Crystal; System; Theory; Remark; ¹⁷O C_Q [MHz]; η_Q
InGaZnO₄ (amorphous, quench rate = 3 K/ps); "O atom (bonded to 1 In and 2 Ga; 3.89 Å from the defect) at an O vacancy (charge 0; the missing O was bonded to 1 In, 1 Ga and 1 Zn; nearest metals In at 1.7 Å, Zn at 2.0 Å, Ga at 2.1 Å, Zn at 2.8 Å and Ga at 3.1 Å)"; DFT (r2SCAN); "such values missed their lab check; a learned potential made the glass; it may ionize in a larger cell"; 3.69; 0.36
amorphous In-Ga-Zn oxide (In:Ga:Zn = 1:3:2); "O atom (bonded to 2 Ga and 1 Zn; 3.54 Å from the defect) at an O vacancy holding one H (charge +1; as H on metal; the missing O was bonded to 1 In and 2 Ga; nearest metals Ga at 1.8 Å, In at 2.1 Å, Ga at 2.8 Å, Ga at 3.2 Å and Ga at 3.2 Å)"; DFT (r2SCAN); "such values missed their lab check; a learned potential made the glass"; 4.17; 0.27